DFT results

Mg3AsCl3 in Pm-3m by DFT-HSE06 => calculated band gap 3.13 eV
RbBeP in P63/mmc by G0W0 with spin-orbit coupling => calculated band gap 2.15 eV
Cs2HgO2 in I4/mmm by DFT-HSE06 => calculated band gap 3.44 eV
Na3Al2O4F in R-3m by DFT-r2SCAN => calculated band gap 5.79 eV
PtN4Cl4 in I4/m by r2SCAN+D4 => calculated band gap 2.00 eV
Nb2O3BrCl3 in Pna21 by DFT-HSE06 => calculated band gap 3.30 eV
KCdP in P4/nmm by DFT-HSE06 => calculated band gap 1.33 eV
NaYI3 in P6322 by r2SCAN+rVV10 => calculated band gap 0.00 eV
Ge2SeI2 in R-3m by r2SCAN+D4 => calculated band gap 1.21 eV
Sr2AlSbO6 in I4/mmm by DFT-r2SCAN => calculated band gap 2.82 eV
Li3ICl6 in P-1 by DFT-HSE06 => calculated band gap 3.28 eV
CaMgSn2O6 in R-3 by DFT-r2SCAN => calculated band gap 3.57 eV
KAlMo2O8 in P-3m1 by DD-r2SCANH with spin-orbit coupling => calculated band gap 7.25 eV
LiBaSb in Pnma by DFT-HSE06 => calculated band gap 1.03 eV
MgZrN2 in R-3m by DFT-HSE06 => calculated band gap 2.04 eV
Cs6S3Br7 in P2 by r2SCAN+rVV10 => calculated band gap 2.40 eV